First-principles data

## SnSi5Ge6 [Pmm2], +0.75% uniaxial strain along [010]
GGA-PBEsol results
longest distance from Ge to its first shell of neighbours: 2.618 Å
mean transverse strain: -0.168 %

## ordered Ge<sub>1.5</sub>Si<sub>1.5</sub>N<sub>4</sub> [Imm2], -2.25% (001) biaxial strain
GGA-PBEsol results
longest distance from Ge to its first shell of neighbours: 2.022 Å
strain normal to the (001) plane: 1.816 %